Simulation summary

Compound, Space group, Case, Method, Remark, Result
Al3V, I4/mmm, "antisite disorder, D022 structure, long-range order parameter 0.00, where 1 is ordered and 0 random, begun with parallel moments", DFT-PBEsol, "a cell changed shape, which a film might not allow", "rms displacement u_rms of atoms from their lattice sites 0.11 Å; ε₁,max over all cells, relative to the perfect crystal at equal volume, ±2 points 6.4 %"
GaP, -, "tellurium replacing phosphorus paired with silicon replacing gallium, charge +1, spin 1/2, about C3v symmetry, nucleus: Ga with 4 P at 2.35 to 2.39 Å, 3.93 Å from the atom with the most spin, mean of 6 alike", DFT-HSE06, this charge is never the stable one; the isotropic part lacks core polarization, "Fermi contact term for ⁶⁹Ga 51.5 MHz; b(⁶⁹Ga) (axial hf term, A∥ = a + 2b) 4.06 MHz"